Calculated properties

At the PBE0 level, ZrSiC$_{2}$ (P3m1) (under biaxial strain of -3% in the (0001) plane) shows a calculated energy gap of 1.53 eV.

At the HSE06@PBE level, Bi$_{2}$O$_{2}$Se (I4/mmm) (under biaxial strain of +0.75% in the (001) plane) shows a calculated energy gap of 1.09 eV.

According to DFT-LDA, TiCu$_{2}$Ga (Fm-3m) has a compression modulus of 168 GPa.

According to PET-OMAD-S (machine-learned potential), ScNi2In (Fm-3m) has a volume of 14.8 Å³/atom.